With CCSD(T) with measured sublimation enthalpies and rev-vdW-DF2's formation energy of the solid, we obtain for the reaction 2 [Al(CH3)2Cl]2(g) + NiCl2(g) → NiAl(s) + 3 Al(CH3)Cl2(g) + 5 CH3(g) a change in enthalpy on reaction, ΔH, at 298 K of 6.50 eV.
With RPBE, we obtain for a single Hf atom adsorbed on Ta(110) (remark: the same calculation in r2SCAN+rVV10 missed its lab check on metal adatoms) an adatom adsorption energy, E_ads = E(slab+atom) − E(slab) − E(atom) of -5.363 eV.
With PBE0-D3(BJ)/SMD//B3LYP-D4 with 12 explicit outer waters, we obtain for aqueous complex formation ([Zn(H2O)6]^2+ + C3H6NO3^- = [Zn(C3H6NO3)(H2O)4]^+ + 2 H2O) (ligand, in any protonation state: L-serinate) (remark: the same calculation in ωB97M-V/SMD missed its lab check; the method's mean absolute error on like measurements is 2.2 log units) a lg K for complex formation at 25 °C of 9.3.
Calculations on AlCl3 adsorbed on amorphous Al2O3 with 7.2 F per nm² (coverage 0.90 per nm², intact) with ωB97M-V//r2SCAN+rVV10 (remark: not checked against measurements; one small patch, and a learned potential made the glass; counts from the monomer, though the vapour can be largely dimers; the surface is metastable, as it has a lower form; a bond of the surface opens) yield an adsorption energy (negative if bound) of -1.96 eV.